| formula | symmetry | theory | g(E_F) [per eV per atom] |
|---|---|---|---|
| Y₁₂MgCo₆ | Im3̄ | DFT (r2SCAN) | 1.02 |
| NiPd₄AlP | P4/mmm | DFT (r2SCAN) | 0.14 |
| Sr₂Ag₁₆In | R3m | DFT (r2SCAN) | 0.35 |
| La₄YSb₅ | I4/m | r2SCAN+rVV10 | 0.085 |
| CaAgAu₂Ga₂ | P3̄m1 | DFT (r2SCAN) | 0.30 |
| RhAg₂Ga₈ | C2/m | DFT (r2SCAN) | 0.27 |
| AgAu5Ge | P4/mmm | DFT (r2SCAN) | 0.28 |
| Sr₂Zn₄GaSn₃ | P4̄m2 | DFT (r2SCAN) | 0.24 |
| SrIrGeSi2 | I4mm | DFT (r2SCAN) | 0.35 |
| Sc₃MgO | Cmcm | DFT (r2SCAN) | 0.65 |
| MoNiIr | Imm2 | DFT (r2SCAN) | 0.70 |
| LiSr₂PtN₂ | Pmmm | DFT (r2SCAN) | 0.15 |
| CeIr₂Si | I4₁/amd | DFT (r2SCAN) | 0.71 |
| LaRuSn | Pnma | DFT (r2SCAN) | 0.61 |
| La₃Pd₃Te₄ | I4̄3d | r2SCAN+rVV10 | 0.74 |
| LiV₃I₈ | R3̄m | r2SCAN+U+rVV10 | 0.49 |
| Ba₂EuO₄ | I4/mmm | DFT (r2SCAN) | 0.15 |
| HfZr₃ | Imm2 | DFT (r2SCAN) | 0.73 |
| W₂RuB₂ | Pnnm | DFT (r2SCAN) | 0.58 |
| Co4PdIn5 | P4/mmm | DFT (r2SCAN) | 0.45 |
| Sn4BiSb2 | R-3m | r2SCAN+rVV10 | 0.33 |
| V₂CrRh₅ | Pbam | DFT (r2SCAN) | 0.53 |
| GdRh | Pm3̄m | DFT (r2SCAN) | 0.41 |
| spinel CuCr₂Te₄ | - | r2SCAN+rVV10 | 0.33 |